DFT results

In3SbTe2 (Immm) | rev-vdW-DF2 | frequency of the lowest Γ-point optical mode (negative values denote imaginary frequencies) 35.63 cm⁻¹
tetragonal Zn₂LaSi₂ (zinc lanthanum silicide) (P4/mmm) | WC | ΔE_f -0.41 eV per atom
tetragonal MgIrGa intermetallic (I4mm) | vdW-DF3-opt2 | electronic density of states near the Fermi level (within about 0.2 eV) 0.421 states/eV per atom | average electron speed at the Fermi level 3.529 10⁵ m/s
Ti3HfZn4 (P4/mmm) | MACE-MPA-0 (machine-learned potential) | stiffness matrix element C44 97.55 GPa | Poisson's ratio ν_H in the Hill approximation 0.300
rhombohedral yttrium orthoscandate (R32) | DFT-HSE06 | theoretical direct gap E_g,dir 6.268 eV
Sc2STeSe (P2/m) | r²SCAN+rVV10 (remark: without LO-TO splitting) | maximum zone-center phonon frequency (no LO-TO splitting) 301 cm⁻¹
Ag2PbSe2Te (Cmc21) | PET-OMat-S (machine-learned potential) | incompressibility 38 GPa
monoclinic BaSiSe₃ (C2/m) | DFT-PBEsol | θ_D from the mean sound velocity 169.4 K